{"compound": "cubic Rb2LiRhI6", "space_group": "#225", "method": "DFT-r2SCAN", "V/N [Å³ per atom]": 37.0}
{"compound": "CsFeO2", "space_group": "I-42d", "system": "transition: Néel", "method": "PBE force theorem, mean field", "mean-field T_N from force-theorem exchange parameters [K]": 2422}
{"compound": "orthorhombic BaFe2S3", "space_group": "#38", "method": "DFT-r2SCAN", "enthalpy of formation [eV/atom]": -1.24}
{"compound": "tetragonal K2ZnSiTe4", "space_group": "#82", "method": "DFT-r2SCAN", "enthalpy of formation [eV/atom]": -0.72}
{"compound": "rhombohedral GaCrO3", "space_group": "#161", "method": "DFT-HSE06", "band gap narrowing due to parallel spin alignment (HSE06) [eV]": 0.23, "HSE06 band gap in the ferromagnetic state [eV]": 4.42}
{"compound": "rhombohedral MnFeO3", "space_group": "#146", "method": "DFT-r2SCAN", "V/N [Å³ per atom]": 9.9}
{"compound": "tetragonal HgSe", "space_group": "#142", "method": "DFT-HSE06", "theoretical lowest direct bandgap [eV]": 1.82, "experiment": "HgSe (F-43m): band gap = 0.0 eV (zero-gap material)"}
{"compound": "I2O5", "space_group": "Fdd2", "method": "r2SCAN+rVV10", "theoretical band gap [eV]": 2.76}
{"compound": "orthorhombic AgCrTiSe4", "space_group": "#46", "method": "DFT-r2SCAN", "enthalpy of formation [eV/atom]": -0.88}
{"compound": "FeCrVO7", "space_group": "R3", "method": "PBE+U", "max. atomic moment [μ_B]": 3.86, "spontaneous magnetization [T]": 0.00, "E(lowest non-FM order) − E(FM) [meV per magnetic atom]": -9}
{"compound": "Rb2Ti2O5", "space_group": "R32", "method": "DFT-r2SCAN", "ΔE vs. competing phases [meV per atom]": 51}
{"compound": "orthorhombic Co2NiB3", "space_group": "#63", "method": "DFT-r2SCAN", "density ρ [g/cm^3]": 7.49, "ΔE vs. competing phases [meV per atom]": 15, "crystal binding energy relative to isolated atoms [eV/atom]": 5.71, "electronic DOS g(EF) [per eV per atom]": 0.38}